Calculated properties

We ran r2SCAN+rVV10 on a loss peak (mostly the O-H stretch of weakly hydrogen-bonded OH bonded to Si; the 2nd highest in wavenumber of 3 such) in the infrared difference spectrum (after less before, reacting groups only, field normal to the surface, 20 cm-1 line width) of the step O-MoOCl3* + NH3 → O-MoOCl2(NH2)* + HCl (earlier: MoOCl4 binds at O-H and loses Cl as HCl) on α-cristobalite SiO2(101) slab bearing 4.9 single silanols (≡Si-OH) per square nanometer of surface (supercell cross-section 1.6 nm²) (remark: such values missed their lab check in r2SCAN+rVV10; the product may have lower forms) and found that its harmonic wavenumber is 3751 cm-1.